First-principles data

- Cd2Zn3S3Se2 (space group No. 160): LDA average volume per atom 22.2 Å³ per atom
- ZrNbGe2Si2 (space group No. 5): optB88-vdW average volume per atom 17.0 Å³ per atom